{"formula": "PuTa2Rh9", "sg": "P-3m1", "xc": "r2SCAN meta-GGA", "remark": "doubtful: the cells may be in different spin or electronic states, so their differences needn't come from the stated change", "mixing energy relative to PuRh₃ and TaRh₃ in the Pm3̄m structure [meV per atom]": -170.0}